Relaxed structures from a DFT study of cleavage through a sheet of Au on Rh sites in the (111) plane of Rh (Fm-3m); 4.0 Au per nm² or 1 per 4 primitive cells of the plane, neutral cell, cut between atomic planes 2.19 Å apart

They can include metastable forms, forms that only their symmetry keeps from distorting, and reference structures, such as a clean host or a free molecule. Many lattices were held, and may come from another functional. Learned potentials proposed many of the starting structures, and made any amorphous part.

A slab (1 Au and 27 Rh atoms), relaxed in r2SCAN with the first 4 atoms held:
28
Lattice="5.3743 0 0 2.6871 4.6543 0 0 0 25.7" pbc="T T F"
Rh 1.344 0.775 12.832
Rh 4.031 0.775 12.832
Rh 2.687 3.102 12.832
Rh 5.375 3.102 12.832
Rh 1.344 0.775 6.293
Rh 4.031 0.776 6.299
Rh 2.688 3.102 6.299
Rh 5.374 3.102 6.299
Rh 2.688 1.551 8.442
Rh 5.374 1.551 8.442
Rh 4.031 3.878 8.442
Rh 6.718 3.878 8.442
Rh 0.001 0 10.618
Rh 2.687 0 10.618
Rh 1.344 2.326 10.618
Rh 4.031 2.327 10.624
Rh 2.687 1.55 15.044
Rh 5.376 1.55 15.044
Rh 4.031 3.879 15.044
Rh 6.718 3.878 15.018
Rh 4.031 2.327 17.218
Rh 6.718 2.329 17.204
Rh 5.377 4.652 17.204
Rh 8.059 4.652 17.204
Rh 4.031 0.775 19.378
Rh 2.687 3.103 19.378
Rh 5.375 3.103 19.378
Au 1.344 0.775 19.661

A periodic cell of the crystal with a sheet of the guest (AuRh27), relaxed in r2SCAN:
{"group": "R-3m", "cell": {"a": 5.374, "c": 46.384}, "sites": [["Au", "3a", 0, 0, 0], ["Rh", "6c", 0, 0, 0.1429], ["Rh", "6c", 0, 0, 0.2857], ["Rh", "6c", 0, 0, 0.429], ["Rh", "9e", 0, 0.5, 0], ["Rh", "18h", 0.0001, 0.5001, 0.1429], ["Rh", "18h", 0.0004, 0.5002, 0.4289], ["Rh", "18h", 0.004, 0.502, 0.2846]]}
